1. K₂Ca₂SbBi (space group P4mm, #99): HISS+SOC (remark: doubtful) hole mass (harmonic mean over directions) 0.624 m_e